[PET-MAD (a learned potential)] (10-14) grain-boundary interface in ruthenium: boundary energy = 1.54 J/m², excess volume = 0.195 Å